Calculated properties

According to DFT-HSE06, a neutral La vacancy defect (Vac_La) (site 2 of 3) in trigonal Co₃YLa₇ (space group P3, no. 143) (33-atom supercell, elemental reference states) (remark: doubtful: it includes the strain energy of another functional's geometry) has an E_f of 1.0 eV.
At the SOGGA11 level, a neutral Nb vacancy in ZrNbSb (space group Pnma) (24-atom cell, from the pure elements) (remark: doubtful: it includes the strain energy of another functional's geometry) shows an E_f of 1.0 eV.
According to OFR2, Te substituting for I in Cs2TaI6 (space group Fm-3m) (1 in 24) has a density of electronic states g(E) within roughly 0.4 eV on either side of the Fermi level of 0.683 states/eV per atom.
At the WC level, a monoclinic dibismuth triselenide(100) slab (space group P2₁/m, no. 11) (7.2 Å thick layer) (remark: doubtful: it includes the strain energy of another functional's geometry) shows an E_surf of 0.1 J m-2.
According to HSE12, monoclinic BiSb₅Se₉ (space group Cm, no. 8) (remark: doubtful: it includes the strain energy of another functional's geometry) has an E_mix (ref. Bi₂Se₃ and Sb₂Se₃, both R-3m) of -1.973 meV/atom.
According to vdW-DF2, hexagonal AlTa₃C₂ (space group P6₃/mmc, no. 194) has a density of electronic states g(E) within roughly 0.4 eV on either side of the Fermi level of 0.222 states/eV per atom.
At the DFT (LDA) level, monoclinic Nb₂HfSi₂C₅ (space group Cm, no. 8) shows a density of electronic states g(E) within roughly 0.4 eV on either side of the Fermi level of 0.352 states/eV per atom.
According to DFT-r2SCAN, neutral antisite vanadium on the Mg sublattice (site 2 of 3) in tetragonal VMg₆CaO₈ (space group P4/mmm, no. 123) (32-atom supercell, elemental reference states) has an E_f of 1.6 eV.
At the DFT-r2SCAN level, a cubic InAgAuY(110) slab (space group F-43m, no. 216) (7.3 Å thick layer) shows a ⟨d_NN⟩ of 2.898 angstrom, a film thickness (nucleus to nucleus) of 5.536 angstrom and a shortest interatomic contact of 2.872 angstrom.
According to DFT-PBEsol, a neutral Rh vacancy defect (Vac_Rh) in rhombohedral RhCdF₆ (space group R-3, no. 148) (32-atom supercell, elemental reference states) has an E_f of 9.4 eV.
According to r²SCAN+D3(BJ)-ATM+SOC, a trigonal Ca₂BaP₂(10-11) slab (space group P-3m1, no. 164) (10.8 Å thick layer) has an electron affinity χ of 1.5 eV.
At the MS2 level, cubic potassium hexaboride (space group Pm-3m, no. 221) shows a density of electronic states g(E) within roughly 0.4 eV on either side of the Fermi level of 0.173 states/eV per atom.
According to DFT-PBEsol, Mg substituting for Ni (Mg_Ni) in infinite-layer NiLaO₂ (1 of 8 replaced) has a density of electronic states g(E) within roughly 0.4 eV on either side of the Fermi level of 0.191 states/eV per atom, a spin polarization P close to the Fermi level of -2.24 %, a total spin moment m_s of the cell of 1.206 μB and a largest local spin magnetic moment μ_spin of 0.704 μB.
According to MVS, orthorhombic GaInRh₂Zr₂ (space group Amm2, no. 38) has a computed energy gap of 0.0 eV.
According to LMBJ, triclinic ZnAgPSO₃ (space group P1, no. 1) has an electron band mass of 0.46 m_0.
At the DFT-r2SCAN level, Mn substituting for Zn (Mn_Zn) (site 1 of 2) in monoclinic Zn₂Hg₂CdSe₅ (space group Cm, no. 8) (1 of 6 replaced) shows a length of lattice vector a of 7.305 angstrom, a lattice parameter b of 4.217 angstrom, a c-axis lattice parameter of 17.54 angstrom, an average distance from the impurity site to the 4 nearest atoms of 2.572 angstrom and a change in average atomic volume of 0.675 %.